First-principles data

orthorhombic ordered SrMg2.5Zn1.5 in Cmc2_1, no. 36; DFT-r2SCAN; distance between the nearest magnesium and zinc atoms: 2.80 angstrom; distance between the nearest strontium and zinc atoms: 3.21 angstrom
monoclinic Ag2HgIBr3 in Cm, no. 8; r2SCAN+rVV10; distance between the nearest mercury and bromine atoms: 2.60 angstrom; distance between the nearest silver and bromine atoms: 2.71 angstrom; distance between the nearest mercury and iodine atoms: 2.73 angstrom